Calculated properties

orthorhombic MgRh3Ge2 (101) surface (#62); r2SCAN; vacuum work function: 4.17 eV
Ti2Ru4SnGe (I41/amd), (103) surface; r2SCAN; surface energy γ: 2.45 J/m2
BeSe (R3m); HSE06+D3; net magnetization: 0.00 μB per atom
orthorhombic Li6Ba8Mg2NF23 (#44); r2SCAN; bulk modulus B: 75 GPa
NiGa2 (I4/mmm); r2SCAN; modulus of rigidity (G): 71 GPa; elastic modulus (E): 179 GPa
monoclinic Li3Ni2Al3O8 (#12); r2SCAN+U; calculated lowest direct bandgap: 2.66 eV
triclinic NiAl6TiO12 (100) surface (#2); r2SCAN; surface energy γ: 1.72 J/m2
hexagonal La3InTh2N4 (#194); r2SCAN; net magnetization: 0.11 μB per atom
monoclinic AgCdBeAlS4 (010) surface (#7); r2SCAN+rVV10; surface energy γ: 0.45 J/m2
monoclinic Na2Zr7N10 (#11); r2SCAN; D_calc: 5.46 g/cm³; energy relative to the most stable decomposition products: 39 meV atom⁻¹; E_coh per atom: 6.36 eV per atom
monoclinic Pb4Mg2Nb3SbO20 (#7); r2SCAN; atomic volume: 12.2 Å³ per atom
Lu2Fe3O7 (Pnnm); r2SCAN; highest magnetic moment on any atom: 3.71 μ_B; magnetisation μ_0M: 0.00 T; energy gain of the FM state over the most stable alternative spin configuration: -74 meV per magnetic atom
cubic NaBa8Al12SbO24 (#221); DD-r2SCANH with spin-orbit coupling; DD-r²SCANH E_g(min. direct) − E_g(fundamental): 0.00 eV
Sc6Hf2WC8 (P-31m), compare: mixture; LDA; V_LDA: 12.46 Å³ per atom; LDA-calculated formation enthalpy ΔH_f at 0 K: -0.627 eV per atom
Hf5Ti8Se12S14 (P-3m1), (0001) surface; r2SCAN+rVV10; vacuum work function: 6.26 eV
tetragonal BiNb9O25 (#82); r2SCAN; net magnetization: 0.00 μB per atom
monoclinic LaCu2O4 (#15); r2SCAN+U+rVV10; bulk modulus B: 161 GPa
trigonal Mg11CdZn12O24 (#164); r2SCAN+rVV10; D_calc: 5.58 g/cm³; energy relative to the most stable decomposition products: 54 meV atom⁻¹; E_coh per atom: 4.50 eV per atom
monoclinic LiSrGaN2 (#12), site: Sr1; r2SCAN+U, at the ground state's structure; estimated energy separation from the Ce³⁺ 5d state to the conduction band minimum: 0.08 eV
hexagonal Re5CN (#187); r2SCAN; D_calc: 19.02 g/cm³; energy relative to the most stable decomposition products: 12 meV atom⁻¹; E_coh per atom: 7.24 eV per atom; density of states at the Fermi level: 0.31 per eV per atom
rhombohedral InSeBr (#160); HSE06+D3; atomic volume: 27.2 Å³ per atom
tetragonal Na3Cu26 (#123); r2SCAN+rVV10; atomic volume: 13.9 Å³ per atom
AlCr2O6 (P42/mnm), (101) surface; r2SCAN; surface energy γ: 0.32 J/m2
triclinic Li3InO3 (#1); r2SCAN+rVV10; D_calc: 4.47 g/cm³; energy relative to the most stable decomposition products: 5 meV atom⁻¹; E_coh per atom: 4.29 eV per atom [experiment: Li3InO3 (P-3c1): density = 4.4 g/cm³ (single crystal, X-ray density, X-ray diffraction)]